Calculated properties

Compound, Symmetry, Functional, Result
Ta2V3Mn, "P63/mmc, no. 194", r²SCAN, average Bader volume of Ta 17.2 Å^3; average Bader volume of V 12.2 Å^3; average Bader volume of Mn 15.8 Å^3
C7H11Cl4N2Sb, "C2/c, no. 15", r²SCAN+SOC, valence-band spin splitting 0.00 meV; k-linear spin-splitting coefficient of the valence band 0.00 eV Å; conduction-band spin splitting 0.00 meV; CB spin-splitting coefficient α 0.00 eV Å